1. clean (110)-oriented RuAl surface, surface Ru atom (bonded to H, 6 Al and 4 Ru; level with the adsorbate-free surface's top heavy atom; one of 2 alike) beside reacted HBr (split into Br (on Al and Ru) and H (on Ru)), coverage 1.00 per nm²: r²SCAN+rVV10 (remark: other products may be lower) bond length d(Ru-H) 1.82 Å, d_min(Ru–Al) 2.57 Å, Ru-Al bond length (max) 2.61 Å, minimum Ru–Ru bond length 2.94 Å, max. Ru-Ru bond distance 3.01 Å
2. Si(111), with one H on each top Si atom, band of the symmetric C-H stretch of CH3 bonded to Si (3 modes per cell) at the reacting site after the step Si-H* + SiMe3(NMe2) → Si-SiMe3* + HNMe2, 1.2 nm² cell: r²SCAN+rVV10 (remark: not checked against measurements; this method's intensities are noisy on Si and Ge, and weak ones by twofold or more; the product may have lower forms) IR intensity per cell with the field normal to the surface 14 km/mol
3. Ta(NMe2)5 adsorbed on hydroxylated monoclinic HfO2(-111), with 2.3 terminal OH and 2.3 bridging OH per nm², coverage 0.76 per nm², intact: RPBE-D3//r²SCAN+rVV10 (remark: not checked against measurements; at best metastable, as a reacted form is lower in r2SCAN+rVV10) adsorption energy, defined as E(adsorbate/surface) − E(surface) − E(free adsorbate) -1.23 eV
4. B-tantalum(V) oxide, Si_Ta, with the pure elements as reservoirs: r²SCAN with HSE06 band edges (remark: not checked against measurements) defect formation energy E^f for a mid-gap Fermi level 3.32 eV, favored charge state for the Fermi level at the gap center -1 e
5. the reaction cyclo[C(CH2CH3)CH2CH2CHCH]* → EtCpH* + H* on Co/Si-terminated CoSi2(110), EtCpH: 1-ethylcyclopentadiene: r²SCAN+rVV10//rev-vdW-DF2 (remark: not checked against measurements) reaction energy with each species adsorbed separately -0.29 eV
6. reaction Ru(EtCp)(dmpd)* → Ru(cyclo[C(CHCH3)CHCHCHCH])(dmpd)* + H* on Ru(0001) precovered with 10.1 H per nm², 1.59 nm² cell, dmpd: 2,4-dimethylpentadienyl: harmonic transition-state theory on r²SCAN+rVV10//rev-vdW-DF2 (remark: the same calculation in rev-vdW-DF2 missed its lab check on clean surfaces' barriers; the search may have missed a lower arrangement of the layer; may be too fast, as any rise to the separated fragments isn't counted) log10 of the forward rate constant in s⁻¹ at 200 °C 9.2, log10 of the forward rate constant in s⁻¹ at 300 °C 9.8, log10 of the forward rate constant in s⁻¹ at 400 °C 10.2
7. amorphous oxide with a metal composition of In:Ga:Zn = 2:1:2, O atom (bonded to 2 Ga and 1 Zn; 3.90 Å from the defect) at an O vacancy holding one H (charge +1; as H on metal; the missing O was bonded to 2 In and 2 Zn; nearest metals In at 2.1 Å, In at 2.3 Å, Zn at 2.5 Å, Zn at 3.1 Å and In at 3.7 Å): DFT (r2SCAN) (remark: such values missed their lab check; a learned potential made the glass) oxygen-17 quadrupolar coupling C_Q -4.78 MHz, asymmetry parameter of the nuclear quadrupole interaction 0.80
8. ScF3(100) surface at its five-coordinated site, reaction ScBr3* → Sc vacancy + ScBr3(g) at a top Sc atom (originally bonded to 5 F), 1.62 nm² cell: r²SCAN+rVV10 (remark: not checked against measurements; a state may be metastable; the vacancy's form may be peculiar to r2SCAN+rVV10) ΔE_des of the etch product 5.14 eV
9. gas-phase ligand-exchange intermediate (reactants VOCl3 + BH3, products VH(O)Cl2 + BH2Cl), singlet, with both the old and the new bonds: ωB97X-D3(BJ) ΔS(298 K, 1 bar) relative to separated reactants -137.7 J/(mol K), V–B distance for the extra bond between the two reactants 2.54 Å, Mayer bond index of the additional V–B bond joining the two reactants 0.27, q_Hirshfeld (first reactant fragment) 0.13 e
10. B adlayer on the Ni(111) surface, 0.85 nm² cell: rev-vdW-DF2 (remark: not checked against measurements; the surface itself rearranges; lies above a mixture of thinner and denser layers in rev-vdW-DF2; may be far too high, as forms that rebuild the surface were set aside) adsorbate formation energy averaged over the layer, 9.4 nm⁻², with chemical potentials set by BH3(g) and H2(g) -1.35 eV
11. bare Ru(0001) vs. a-SiO2 (4.1 OH/nm²), initial uptake of tricarbonyl(trimethylenemethane)ruthenium after the inhibitor benzaldehyde (100 Pa; a layer with a one-molecule gap in each cell wherever it stays), precursor at 10 Pa: transition-state theory on r²SCAN+rVV10 (no better than guessing on published processes) (remark: this method missed its lab check on sticking probabilities; first steps on ideal surfaces, not a film's selectivity; one patch of a glass that a learned potential made; the reference surface relaxed to a lower form; the slab has a lower form; this approach missed its lab check on selectivity; uptake on Ru(0001) may be too high) log10 of the Ru(0001)/SiO2 uptake rate ratio at 150 °C 6.8
12. B20 CoSi (P213), Al on Si's site: DFT (PBEsol) (remark: not checked against measurements) formation energy relative to the unstrained crystal at -1.5% hydrostatic volume strain 51 meV, formation energy relative to the unstrained crystal at +1.5% hydrostatic volume strain -50 meV, ΔE_f at -2% biaxial strain in the (001) plane 90 meV, ΔE_f at +2% biaxial strain in the (001) plane -74 meV, ΔE^f (σ ∥ [100], ε = -1%) 16 meV, ΔE^f (σ ∥ [100], ε = +1%) -14 meV
13. one indium atom incorporated in MnP-type RhSi at the rhodium lattice site 0.5 Å below the (011) surface terminated by silicon, axes b < a < c, In relaxes off the site: r²SCAN+rVV10 on rescaled rev-vdW-DF2 geometries (remark: the same calculation in rev-vdW-DF2 missed its lab check on pure metals; reference state: a whole plane shifted sideways, so it may depend on the slab's size) impurity segregation energy, E(this site) − E(same site type 3.3 Å deep) -1.24 eV
14. β-Si3N4(0001) with 6.0 NH2 and 6.0 NH per nm², etch step (*N)2(*NH)SnF + H2O(g) → (*N)2SnF(OH)···*NH2 (H2O adding across the Sn-N back bond (to *NH); Sn in place of the reacting Si atom), 1.50 nm² cell: transition-state theory on HSE06-D3(BJ)//r²SCAN+rVV10 with a CCSD(T) cluster correction (remark: r2SCAN+rVV10 missed its lab check on barriers) log10 of the rate of passage through the TS in s⁻¹ per free site from the gas-phase reactant at 1 Torr and 25 °C -3.4, log10 of the rate of passage through the TS in s⁻¹ per free site from the gas-phase reactant at 1 Torr and 250 °C -1.3, log10 of the rate of passage through the TS in s⁻¹ per free site from the gas-phase reactant at 1 Torr and 600 °C -0.1, log10 of the rate constant in s⁻¹ for reaction from the adsorbed state at 25 °C 2.6, log10 of the rate constant in s⁻¹ for reaction from the adsorbed state at 250 °C 7.2, log10 of the rate constant in s⁻¹ for reaction from the adsorbed state at 600 °C 9.7
15. defect of charge +2 consisting of holes self-trapped as a peroxide in amorphous InGaZnO4 obtained by cooling at 270 kelvin per picosecond, on atoms within a few Å of an O site at the top of the valence band, originally bonded to Zn at 1.95 Å, In at 2.10 Å, Ga at 2.12 Å, Ga at 2.13 Å: hybrid DFT (HSE06) (remark: a learned potential made the glass; not checked against measurements, and a related check on crystals missed; a single hole may be bound too weakly; one site in one model; includes a lasting rearrangement of the glass) effective correlation energy U -0.15 eV
16. Pb atom dissolved interstitially in amorphous Al2O3, charge 0, mean over cells' lowest sites: r²SCAN+rVV10 on r²SCAN geometries (remark: not checked against measurements; a learned potential made the glass; charge or spin leaves the guest in some cells) solution energy with bulk lead as the reference state 2.99 eV, solution energy relative to a free Pb atom -0.11 eV
17. the gas-phase dissociative ionization e⁻ + Ge(O)H → GeH + O⁺ + 2 e⁻: CCSD(T)//ωB97X-D3(BJ) (remark: not checked against measurements) minimum energy thermochemically required for the reaction at 0 K 18.07 eV
18. a-InGaZnO (In:Ga:Zn = 2:1:1) with one O atom replaced by F, at an O site originally bonded to Zn at 1.91 Å, Zn at 1.95 Å, In at 2.13 Å, In at 2.14 Å, Fermi level at the conduction band minimum, against ½F2 and ½O2: DD-PBE0 (remark: a learned potential made the glass; not checked against measurements; one site in one model; may include the glass's own relaxation) E_form, charge state +1 -0.10 eV
19. CrB-type HfAl, averaged over orientations, single crystal with fully diffuse surfaces: PBEsol + a Boltzmann size-effect model (remark: not checked against measurements; its bulk resistivity comes from a calculation that missed its lab check) film resistivity ρ at t = 5 nm, T = 295 K 53.7 μΩ-cm, film resistivity ρ at t = 10 nm, T = 295 K 44.7 μΩ-cm, film resistivity ρ at t = 20 nm, T = 295 K 40.2 μΩ-cm, film resistivity ρ at t = 50 nm, T = 295 K 37.8 μΩ-cm
20. Si-Si bond cleavage in Si(SiH3)(OH)F-SiH3 (a cluster model of silicon) by F⁻ in aqueous solution, 3 further explicit waters, etchant at 1 mol/L, associative path: ωB97M-V/C-PCM//B3LYP-D4 (remark: this method missed its lab check; the change with temperature is unreliable) log10 of the reaction rate per bond in 1/s from the Eyring equation at 80 °C with 1 M etchant 6.0
21. NiPdTe (Pnma), r2SCAN structure, axes b < c < a: r²SCAN + Boltzmann transport with a constant mean free path (remark: this method missed its lab check) ordinary Hall effect (OHE) coefficient in a weak a-axis magnetic field at 295 K (negative for electrons) -2.66 ×10⁻¹⁰ m³/C, weak-field ordinary Hall coefficient at 295 K with the magnetic field along the b axis -4.54 ×10⁻¹⁰ m³/C, R_H (ordinary, B → 0, B ∥ c, T = 295 K, negative if electron-like) 0.659 ×10⁻¹⁰ m³/C, ordinary R_H at 295 K (low-field limit, directional average, negative if electron-like) -2.18 ×10⁻¹⁰ m³/C
22. beta-Ga2O3 (C2/m), interstitial Zn: hybrid DFT (HSE06) distance between Zn and its nearest neighbor O in the +2 charge state 1.82 Å
23. the gas-phase dissociative ionization e⁻ + CClBr3 → CBr3⁺ + Cl + 2 e⁻: B2GP-PLYP-D3(BJ)//ωB97X-D3(BJ) (remark: this method's mean absolute error is over its lab check's limit) minimum energy thermochemically required for the reaction at 0 K 10.58 eV
24. Mo_S in free-standing monolayer 2H-MoS2: rev-vdW-DF2 favoured charge state q for E_F in the middle of the gap 0.00 e